Calculated properties

crystal; theory; BE of SO₂ [kJ/mol]; BE of N₂O [kJ/mol]; density (calc.) [g/cc]; diameter of the largest free sphere (D_f) [Å]
Ni(cyanogen)[Pt(CN)4]; r2SCAN-D4; 55.6; 30.5; 1.66; 3.8